DFT results

AlBAs2(11-20) surface (space group No. 160), 9.2 Å slab by r2SCAN (remark: doubtful: it includes the strain energy of another functional's geometry) => γ_surf 0.66 J m⁻²
L12 MnPt3(111) surface, 6.7 Å slab by PBEsol => γ_surf 2.04 J m⁻²
zirconium carbosulfide MAX phase(11-20) surface, 5.1 Å slab by PBEsol => γ_surf 2.43 J m⁻²
ordered YSc0.5In0.5N2(100) surface (space group No. 139), 7.2 Å slab by LDA (remark: doubtful: it includes the strain energy of another functional's geometry) => γ_surf 1.25 J m⁻²